Relaxed structures from a DFT study of these cases:
- the etch step (*Si)(*SiH)2SiF + H2O2(g) → (*SiH)2SiF(OH) + *Si(OH) (H2O2 breaking the Si-Si back bond) on Si(110), with one H on each top Si atom
- the etch step H2O2(g) → H2O (near the surface, with no covalent bond to it) + O (on the site's own Si and its neighbour Si), with the surface's Si-Si parted (the first reaction of H2O2 near the Si-Si back bond of (*Si)(*SiH)2SiF) on Si(110), with one H on each top Si atom

They can include metastable forms, forms that only their symmetry keeps from distorting, and reference structures, such as a clean host or a free molecule. Many lattices were held, and may come from another functional. Learned potentials proposed many of the starting structures, and made any amorphous part.

A slab (1 F, 25 H, 2 O and 60 Si atoms), relaxed in r2SCAN+rVV10 with the first 24 atoms held:
88
Lattice="11.531 0 0 0 10.8715 0 0 0 25" pbc="T T F"
H 0 0.874 6
H 3.844 0.874 6
H 7.687 0.874 6
H 1.922 3.203 6
H 5.766 3.203 6
H 9.609 3.203 6
H 0 6.309 6
H 3.844 6.309 6
H 7.687 6.309 6
H 1.922 8.639 6
H 5.766 8.639 6
H 9.609 8.639 6
Si 0 0 7.214
Si 3.844 0 7.214
Si 7.687 0 7.214
Si 1.922 4.077 7.214
Si 5.766 4.077 7.214
Si 9.609 4.077 7.214
Si 0 5.436 7.214
Si 3.844 5.436 7.214
Si 7.687 5.436 7.214
Si 1.922 9.513 7.214
Si 5.766 9.513 7.214
Si 9.609 9.513 7.214
Si -0.001 1.367 9.123
Si 3.839 1.363 9.119
Si 7.69 1.363 9.119
Si 1.92 2.724 9.129
Si 5.765 2.717 9.133
Si 9.609 2.725 9.13
Si -0.001 6.787 9.126
Si 3.842 6.794 9.134
Si 7.688 6.794 9.134
Si 1.913 8.147 9.124
Si 5.765 8.146 9.118
Si 9.617 8.147 9.124
Si 11.53 0.027 11.049
Si 1.923 4.087 11.047
Si 9.605 4.087 11.047
Si 1.897 9.507 11.037
Si 5.764 9.509 11.023
Si 9.631 9.507 11.037
Si 3.827 10.839 11.002
Si 7.701 10.838 11.002
Si 5.764 4.087 11.054
Si 3.841 5.443 11.064
Si 7.687 5.444 11.064
Si 11.53 5.443 11.054
Si 3.818 1.311 12.907
Si 7.709 1.31 12.907
Si 5.764 2.608 12.875
Si 5.762 8.172 12.948
Si 11.528 1.417 12.959
Si 1.949 2.739 12.966
Si 9.576 2.74 12.967
Si 3.844 6.817 12.976
Si 7.68 6.817 12.976
Si 11.528 6.791 12.984
Si 1.912 8.166 12.968
Si 9.613 8.166 12.968
O 5.768 3.46 14.321
Si 3.839 10.866 14.85
Si 7.683 10.865 14.85
Si 11.527 0.049 14.852
Si 1.976 4.099 14.889
Si 9.548 4.101 14.888
Si 11.528 5.386 14.876
Si 5.761 9.526 14.862
Si 1.897 9.558 14.867
Si 9.626 9.557 14.867
Si 3.704 5.704 15.043
Si 7.819 5.706 15.045
H 5.782 2.904 15.119
H 3.107 6.754 15.929
H 8.42 6.756 15.928
H 3.861 0.913 16.031
H 7.662 0.913 16.031
H 11.526 0.907 16.075
H 1.968 3.215 16.094
H 9.556 3.217 16.094
Si 5.76 5.221 16.106
H 11.528 6.26 16.089
H 5.762 8.645 16.069
H 1.854 8.724 16.103
H 9.671 8.724 16.103
O 5.751 3.715 16.823
F 5.765 6.21 17.392
H 5.834 3.722 17.78

A slab (1 F, 25 H, 2 O and 60 Si atoms), relaxed in r2SCAN+rVV10 with the first 24 atoms held:
88
Lattice="11.531 0 0 0 10.8715 0 0 0 25" pbc="T T F"
H 0 0.874 6
H 3.844 0.874 6
H 7.687 0.874 6
H 1.922 3.203 6
H 5.766 3.203 6
H 9.609 3.203 6
H 0 6.309 6
H 3.844 6.309 6
H 7.687 6.309 6
H 1.922 8.639 6
H 5.766 8.639 6
H 9.609 8.639 6
Si 0 0 7.214
Si 3.844 0 7.214
Si 7.687 0 7.214
Si 1.922 4.077 7.214
Si 5.766 4.077 7.214
Si 9.609 4.077 7.214
Si 0 5.436 7.214
Si 3.844 5.436 7.214
Si 7.687 5.436 7.214
Si 1.922 9.513 7.214
Si 5.766 9.513 7.214
Si 9.609 9.513 7.214
Si 0.003 1.361 9.122
Si 3.846 1.359 9.128
Si 7.684 1.359 9.129
Si 1.925 2.716 9.123
Si 5.764 2.72 9.132
Si 9.608 2.714 9.124
Si 0 6.798 9.123
Si 3.845 6.793 9.133
Si 7.685 6.797 9.121
Si 1.925 8.153 9.128
Si 5.764 8.154 9.129
Si 9.606 8.153 9.123
Si 1.923 4.076 11.037
Si 9.608 4.077 11.036
Si 0.002 5.432 11.033
Si 7.689 5.434 11.033
Si 1.927 9.517 11.042
Si 9.606 9.521 11.031
Si 0 10.866 11.03
Si 3.85 0.005 11.051
Si 7.682 0.003 11.05
Si 5.767 4.081 11.055
Si 3.843 5.434 11.056
Si 5.765 9.508 11.052
Si 11.52 1.351 12.942
Si 1.91 2.703 12.941
Si 9.605 2.713 12.948
Si 0.002 6.802 12.937
Si 7.699 6.797 12.94
Si 9.616 8.156 12.934
Si 3.843 1.361 12.977
Si 7.681 1.355 12.977
Si 5.758 2.732 12.984
Si 3.845 6.793 12.978
Si 5.771 8.15 12.977
Si 1.922 8.163 12.963
Si 1.825 4.061 14.837
Si 11.502 5.442 14.84
Si 9.621 9.499 14.849
Si 9.645 4.074 14.851
Si 7.81 5.482 14.87
Si 1.914 9.539 14.871
Si 5.771 9.517 14.886
Si 7.706 10.839 14.881
Si 3.848 10.863 14.883
Si 11.521 10.868 14.853
Si 6.069 3.966 14.985
Si 3.527 5.615 14.995
O 4.813 4.791 15.621
H 3.173 6.635 16.019
H 7.765 0.791 16.119
H 3.849 0.869 16.092
H 11.508 0.871 16.065
F 6.367 2.829 16.088
H 1.842 3.228 16.078
H 9.637 3.224 16.078
H 11.526 6.293 16.067
H 7.822 6.368 16.066
H 5.759 8.638 16.095
H 9.633 8.627 16.062
H 1.883 8.688 16.097
H 5.657 5.104 17.659
H 6.526 3.975 18.166
O 6.454 4.935 18.173

A slab (1 F, 25 H, 2 O and 60 Si atoms), relaxed in r2SCAN+rVV10 with the first 24 atoms held:
88
Lattice="11.531 0 0 0 10.8715 0 0 0 25" pbc="T T F"
H 0 0.874 6
H 3.844 0.874 6
H 7.687 0.874 6
H 1.922 3.203 6
H 5.766 3.203 6
H 9.609 3.203 6
H 0 6.309 6
H 3.844 6.309 6
H 7.687 6.309 6
H 1.922 8.639 6
H 5.766 8.639 6
H 9.609 8.639 6
Si 0 0 7.214
Si 3.844 0 7.214
Si 7.687 0 7.214
Si 1.922 4.077 7.214
Si 5.766 4.077 7.214
Si 9.609 4.077 7.214
Si 0 5.436 7.214
Si 3.844 5.436 7.214
Si 7.687 5.436 7.214
Si 1.922 9.513 7.214
Si 5.766 9.513 7.214
Si 9.609 9.513 7.214
Si 0.001 1.357 9.129
Si 3.842 1.358 9.127
Si 7.688 1.359 9.127
Si 1.921 2.716 9.128
Si 5.765 2.713 9.121
Si 9.61 2.716 9.128
Si -0.001 6.796 9.127
Si 3.843 6.798 9.124
Si 7.688 6.798 9.123
Si 1.92 8.155 9.128
Si 5.766 8.154 9.127
Si 9.609 8.156 9.128
Si 0.001 0 11.049
Si 3.844 0.002 11.048
Si 7.686 0.002 11.046
Si 1.92 4.076 11.045
Si 5.765 4.082 11.03
Si 9.61 4.076 11.045
Si -0.001 5.435 11.044
Si 3.841 5.435 11.036
Si 7.689 5.434 11.034
Si 1.924 9.512 11.047
Si 5.765 9.515 11.044
Si 9.608 9.515 11.047
Si 7.684 6.794 12.947
Si 0 1.359 12.969
Si 3.846 1.364 12.966
Si 7.685 1.366 12.963
Si 1.922 2.72 12.968
Si 5.766 2.731 12.951
Si 9.609 2.72 12.967
Si 3.844 6.791 12.953
Si 11.53 6.793 12.962
Si 1.921 8.151 12.965
Si 5.763 8.153 12.961
Si 9.609 8.152 12.963
Si 1.919 4.086 14.879
Si 5.761 4.12 14.853
Si 9.614 4.086 14.879
Si 0.001 5.433 14.877
Si 3.829 5.444 14.881
Si 7.702 5.44 14.868
Si 1.925 9.518 14.874
Si 5.765 9.522 14.87
Si 9.605 9.519 14.871
Si 0 10.856 14.874
Si 3.844 10.865 14.876
Si 7.687 10.865 14.87
H 7.734 6.36 16.046
H -0.001 0.854 16.09
H 3.841 0.86 16.091
H 7.693 0.86 16.087
F 5.781 3.083 16.119
H 1.92 3.218 16.095
H 9.606 3.219 16.095
H 0 6.303 16.091
H 3.804 6.351 16.065
H 1.929 8.649 16.09
H 5.767 8.646 16.083
H 9.593 8.648 16.086
H 6.208 6.229 17.417
H 6.61 3.83 17.72
O 5.722 5.475 17.786
O 6.838 4.639 18.205

A slab (1 F, 25 H, 2 O and 60 Si atoms), relaxed in r2SCAN+rVV10 with the first 24 atoms held:
88
Lattice="11.531 0 0 0 10.8715 0 0 0 25" pbc="T T F"
H 0 0.874 6
H 3.844 0.874 6
H 7.687 0.874 6
H 1.922 3.203 6
H 5.766 3.203 6
H 9.609 3.203 6
H 0 6.309 6
H 3.844 6.309 6
H 7.687 6.309 6
H 1.922 8.639 6
H 5.766 8.639 6
H 9.609 8.639 6
Si 0 0 7.214
Si 3.844 0 7.214
Si 7.687 0 7.214
Si 1.922 4.077 7.214
Si 5.766 4.077 7.214
Si 9.609 4.077 7.214
Si 0 5.436 7.214
Si 3.844 5.436 7.214
Si 7.687 5.436 7.214
Si 1.922 9.513 7.214
Si 5.766 9.513 7.214
Si 9.609 9.513 7.214
Si 0.003 1.362 9.122
Si 3.846 1.359 9.128
Si 7.684 1.359 9.129
Si 1.925 2.716 9.123
Si 5.764 2.72 9.132
Si 9.608 2.714 9.124
Si 0 6.798 9.123
Si 3.845 6.792 9.133
Si 7.684 6.797 9.122
Si 1.925 8.153 9.128
Si 5.764 8.154 9.129
Si 9.606 8.153 9.122
Si 7.682 0.002 11.049
Si 1.923 4.076 11.037
Si 9.609 4.077 11.037
Si 0.002 5.432 11.033
Si 7.689 5.434 11.034
Si 1.927 9.517 11.043
Si 9.607 9.521 11.029
Si 0 10.867 11.03
Si 3.849 0.005 11.051
Si 5.768 4.08 11.054
Si 3.843 5.434 11.057
Si 5.764 9.508 11.052
Si 11.521 1.351 12.942
Si 1.91 2.704 12.942
Si 9.605 2.713 12.948
Si 0.002 6.802 12.937
Si 7.699 6.799 12.939
Si 9.617 8.156 12.933
Si 3.843 1.361 12.977
Si 7.682 1.354 12.976
Si 5.76 2.73 12.982
Si 3.846 6.792 12.981
Si 1.923 8.162 12.964
Si 5.77 8.151 12.977
Si 1.822 4.063 14.838
Si 11.499 5.443 14.839
Si 9.621 9.499 14.849
Si 9.641 4.076 14.851
Si 7.806 5.484 14.868
Si 1.915 9.539 14.871
Si 5.771 9.518 14.887
Si 7.707 10.839 14.88
Si 3.849 10.863 14.883
Si 11.521 10.868 14.853
Si 6.07 3.962 14.982
Si 3.527 5.611 14.999
O 4.808 4.775 15.623
H 3.18 6.631 16.025
H 7.768 0.791 16.118
H 3.849 0.87 16.092
H 11.508 0.871 16.065
F 6.379 2.831 16.087
H 1.837 3.228 16.077
H 9.633 3.226 16.078
H 11.523 6.295 16.066
H 7.817 6.366 16.067
H 5.761 8.639 16.095
H 9.634 8.626 16.06
H 1.885 8.688 16.097
H 5.624 5.035 17.633
O 6.423 4.99 18.172
H 6.584 4.045 18.258

A slab (1 F, 25 H, 2 O and 60 Si atoms), relaxed in r2SCAN+rVV10 with the first 24 atoms held:
88
Lattice="11.531 0 0 0 10.8715 0 0 0 25" pbc="T T F"
H 0 0.874 6
H 3.844 0.874 6
H 7.687 0.874 6
H 1.922 3.203 6
H 5.766 3.203 6
H 9.609 3.203 6
H 0 6.309 6
H 3.844 6.309 6
H 7.687 6.309 6
H 1.922 8.639 6
H 5.766 8.639 6
H 9.609 8.639 6
Si 0 0 7.214
Si 3.844 0 7.214
Si 7.687 0 7.214
Si 1.922 4.077 7.214
Si 5.766 4.077 7.214
Si 9.609 4.077 7.214
Si 0 5.436 7.214
Si 3.844 5.436 7.214
Si 7.687 5.436 7.214
Si 1.922 9.513 7.214
Si 5.766 9.513 7.214
Si 9.609 9.513 7.214
Si 0.001 1.358 9.128
Si 3.842 1.358 9.127
Si 7.688 1.358 9.127
Si 1.921 2.717 9.128
Si 5.765 2.714 9.122
Si 9.61 2.716 9.127
Si 0.001 6.795 9.127
Si 3.843 6.797 9.125
Si 7.688 6.799 9.122
Si 1.921 8.155 9.128
Si 5.765 8.154 9.127
Si 9.611 8.155 9.128
Si 0 0 11.048
Si 3.844 0.001 11.048
Si 7.687 0.001 11.048
Si 1.921 4.075 11.047
Si 5.764 4.084 11.029
Si 9.61 4.075 11.045
Si 0 5.435 11.045
Si 3.841 5.435 11.04
Si 7.689 5.434 11.033
Si 1.922 9.512 11.048
Si 5.765 9.514 11.046
Si 9.609 9.512 11.047
Si 5.766 2.727 12.946
Si 7.683 6.79 12.949
Si 0 1.359 12.967
Si 3.845 1.362 12.967
Si 7.687 1.363 12.966
Si 1.922 2.72 12.968
Si 9.609 2.721 12.967
Si 3.844 6.79 12.96
Si 11.53 6.791 12.965
Si 9.608 8.149 12.964
Si 1.921 8.15 12.965
Si 5.764 8.152 12.963
Si 5.757 4.11 14.849
Si 1.917 4.083 14.882
Si 9.613 4.082 14.883
Si -0.001 5.429 14.88
Si 3.828 5.439 14.889
Si 7.698 5.432 14.869
Si 1.924 9.519 14.872
Si 5.766 9.523 14.871
Si 9.607 9.518 14.871
Si 0 10.858 14.873
Si 3.843 10.864 14.877
Si 7.688 10.864 14.875
H 7.722 6.366 16.038
H 3.841 0.862 16.09
H 7.691 0.861 16.09
H 11.528 0.857 16.087
F 5.766 3.072 16.113
H 1.917 3.21 16.093
H 9.603 3.209 16.094
H 3.825 6.333 16.084
H 11.528 6.306 16.089
H 1.925 8.647 16.085
H 5.767 8.647 16.084
H 9.605 8.647 16.085
H 6.357 6.145 17.426
H 6.68 3.753 17.674
O 5.891 5.436 17.898
O 7.004 4.533 18.153

A slab (1 F, 25 H, 2 O and 60 Si atoms), relaxed in r2SCAN+rVV10 with the first 24 atoms held:
88
Lattice="11.531 0 0 0 10.8715 0 0 0 25" pbc="T T F"
H 0 0.874 6
H 3.844 0.874 6
H 7.687 0.874 6
H 1.922 3.203 6
H 5.766 3.203 6
H 9.609 3.203 6
H 0 6.309 6
H 3.844 6.309 6
H 7.687 6.309 6
H 1.922 8.639 6
H 5.766 8.639 6
H 9.609 8.639 6
Si 0 0 7.214
Si 3.844 0 7.214
Si 7.687 0 7.214
Si 1.922 4.077 7.214
Si 5.766 4.077 7.214
Si 9.609 4.077 7.214
Si 0 5.436 7.214
Si 3.844 5.436 7.214
Si 7.687 5.436 7.214
Si 1.922 9.513 7.214
Si 5.766 9.513 7.214
Si 9.609 9.513 7.214
Si 3.844 1.358 9.127
Si 7.688 1.359 9.127
Si 11.53 1.358 9.127
Si 1.921 2.716 9.128
Si 5.765 2.715 9.123
Si 9.609 2.717 9.125
Si 0 6.796 9.126
Si 3.844 6.798 9.124
Si 7.688 6.797 9.126
Si 1.921 8.154 9.127
Si 5.766 8.154 9.127
Si 9.61 8.154 9.128
Si 7.689 0 11.045
Si 11.528 -0.001 11.046
Si 1.921 4.078 11.044
Si 5.765 4.084 11.033
Si 9.609 4.078 11.04
Si -0.001 5.437 11.043
Si 3.842 5.437 11.04
Si 7.688 5.436 11.043
Si 1.921 9.516 11.042
Si 5.768 9.512 11.048
Si 9.607 9.508 11.049
Si 3.845 10.87 11.046
Si 5.766 2.715 12.944
Si 3.842 1.359 12.964
Si 7.693 1.362 12.963
Si 11.53 1.361 12.962
Si 1.922 2.719 12.963
Si 9.612 2.725 12.96
Si -0.001 6.797 12.96
Si 3.845 6.805 12.951
Si 7.682 6.774 12.975
Si 9.601 8.145 12.967
Si 1.918 8.158 12.959
Si 5.772 8.153 12.967
Si 5.755 4.103 14.836
Si 1.922 4.089 14.869
Si 9.624 4.082 14.876
Si 0.004 5.434 14.87
Si 3.834 5.443 14.863
Si 7.697 5.418 14.91
Si 1.921 9.522 14.868
Si 5.766 9.525 14.875
Si 9.605 9.519 14.871
Si 3.842 10.864 14.874
Si 7.688 10.868 14.874
Si 11.528 10.861 14.868
H 3.836 0.864 16.086
H 7.692 0.873 16.085
H 11.524 0.86 16.083
F 5.669 3.113 16.14
H 1.927 3.222 16.086
H 9.681 3.177 16.061
H 0.005 6.305 16.084
H 3.85 6.311 16.08
H 7.677 6.33 16.088
H 1.919 8.648 16.08
H 5.768 8.654 16.09
H 9.607 8.653 16.089
O 7.932 4.101 17.8
H 6.097 3.726 17.9
H 8.358 3.327 18.196
O 6.688 4.144 18.548

A slab (1 F, 25 H, 2 O and 60 Si atoms), relaxed in r2SCAN+rVV10 with the first 24 atoms held:
88
Lattice="11.531 0 0 0 10.8715 0 0 0 25" pbc="T T F"
H 0 0.874 6
H 3.844 0.874 6
H 7.687 0.874 6
H 1.922 3.203 6
H 5.766 3.203 6
H 9.609 3.203 6
H 0 6.309 6
H 3.844 6.309 6
H 7.687 6.309 6
H 1.922 8.639 6
H 5.766 8.639 6
H 9.609 8.639 6
Si 0 0 7.214
Si 3.844 0 7.214
Si 7.687 0 7.214
Si 1.922 4.077 7.214
Si 5.766 4.077 7.214
Si 9.609 4.077 7.214
Si 0 5.436 7.214
Si 3.844 5.436 7.214
Si 7.687 5.436 7.214
Si 1.922 9.513 7.214
Si 5.766 9.513 7.214
Si 9.609 9.513 7.214
Si 0 1.359 9.127
Si 3.843 1.358 9.127
Si 7.688 1.358 9.128
Si 1.922 2.717 9.127
Si 5.765 2.715 9.125
Si 9.61 2.716 9.126
Si 0 6.796 9.127
Si 3.843 6.796 9.125
Si 7.688 6.797 9.123
Si 1.922 8.154 9.127
Si 5.766 8.154 9.126
Si 9.61 8.154 9.127
Si 3.845 0.001 11.047
Si 7.687 0.001 11.048
Si 1.92 4.076 11.045
Si 5.765 4.082 11.038
Si 9.611 4.075 11.043
Si 0 5.435 11.044
Si 3.842 5.435 11.042
Si 7.689 5.434 11.036
Si 1.924 9.512 11.046
Si 5.766 9.513 11.044
Si 9.609 9.513 11.046
Si 0.002 10.869 11.044
Si 7.686 6.794 12.949
Si 0.001 1.352 12.964
Si 3.845 1.364 12.966
Si 7.685 1.362 12.968
Si 1.92 2.717 12.964
Si 5.766 2.73 12.96
Si 9.611 2.711 12.958
Si 0 6.793 12.964
Si 3.845 6.794 12.959
Si 1.921 8.152 12.964
Si 5.765 8.154 12.962
Si 9.609 8.152 12.963
Si 1.917 4.08 14.875
Si 5.766 4.108 14.874
Si 9.618 4.073 14.867
Si -0.001 5.425 14.873
Si 3.83 5.433 14.877
Si 7.707 5.425 14.859
Si 1.925 9.52 14.872
Si 5.764 9.532 14.864
Si 9.604 9.519 14.872
Si -0.001 10.856 14.875
Si 3.841 10.87 14.876
Si 7.688 10.869 14.881
H 7.757 6.327 16.047
H 3.841 0.867 16.09
H 7.687 0.865 16.095
H 11.53 0.859 16.087
H 1.918 3.21 16.088
H 9.61 3.205 16.082
H 3.79 6.322 16.078
H 11.518 6.295 16.088
H 1.93 8.645 16.084
H 9.602 8.644 16.085
H 5.769 8.659 16.077
F 5.772 3.124 16.157
H 5.263 7.245 17.392
H 7.599 7.136 17.759
O 5.794 6.621 17.91
O 6.888 7.483 18.321

A slab (1 F, 25 H, 2 O and 60 Si atoms), relaxed in r2SCAN+rVV10 with the first 24 atoms held:
88
Lattice="11.531 0 0 0 10.8715 0 0 0 25" pbc="T T F"
H 0 0.874 6
H 3.844 0.874 6
H 7.687 0.874 6
H 1.922 3.203 6
H 5.766 3.203 6
H 9.609 3.203 6
H 0 6.309 6
H 3.844 6.309 6
H 7.687 6.309 6
H 1.922 8.639 6
H 5.766 8.639 6
H 9.609 8.639 6
Si 0 0 7.214
Si 3.844 0 7.214
Si 7.687 0 7.214
Si 1.922 4.077 7.214
Si 5.766 4.077 7.214
Si 9.609 4.077 7.214
Si 0 5.436 7.214
Si 3.844 5.436 7.214
Si 7.687 5.436 7.214
Si 1.922 9.513 7.214
Si 5.766 9.513 7.214
Si 9.609 9.513 7.214
Si 0 1.358 9.127
Si 3.843 1.358 9.127
Si 7.688 1.358 9.127
Si 1.921 2.717 9.127
Si 5.765 2.714 9.122
Si 9.61 2.716 9.127
Si 0 6.795 9.127
Si 3.843 6.798 9.124
Si 7.688 6.798 9.124
Si 1.921 8.155 9.128
Si 5.765 8.154 9.127
Si 9.61 8.155 9.127
Si 0 -0.001 11.047
Si 3.843 0.001 11.047
Si 7.687 0.001 11.047
Si 1.921 4.076 11.045
Si 5.764 4.084 11.029
Si 9.609 4.076 11.045
Si 0 5.435 11.045
Si 3.84 5.436 11.039
Si 7.688 5.435 11.037
Si 1.922 9.511 11.047
Si 5.765 9.512 11.047
Si 9.608 9.512 11.046
Si 5.764 2.727 12.945
Si 0.001 1.361 12.963
Si 3.844 1.362 12.965
Si 7.686 1.363 12.965
Si 1.922 2.722 12.966
Si 9.609 2.719 12.965
Si 3.844 6.787 12.961
Si 7.682 6.791 12.955
Si 11.53 6.792 12.965
Si 1.922 8.149 12.966
Si 9.608 8.149 12.963
Si 5.762 8.152 12.965
Si 1.915 4.083 14.881
Si 5.756 4.104 14.851
Si 9.613 4.081 14.879
Si 3.828 5.438 14.891
Si 7.695 5.428 14.872
Si 11.528 5.429 14.879
Si 1.925 9.52 14.872
Si 5.765 9.524 14.873
Si 9.611 9.522 14.867
Si 0.003 10.861 14.869
Si 3.844 10.866 14.876
Si 7.688 10.864 14.874
H 0 0.86 16.083
H 3.842 0.867 16.088
H 7.692 0.863 16.088
F 5.777 3.052 16.105
H 1.907 3.205 16.088
H 9.606 3.209 16.091
H 3.823 6.338 16.08
H 7.71 6.338 16.061
H 11.52 6.303 16.09
H 1.925 8.649 16.085
H 5.765 8.648 16.085
H 9.62 8.652 16.082
H 6.261 6.092 17.547
H 6.504 3.686 17.759
O 5.691 5.368 17.848
O 6.701 4.441 18.337
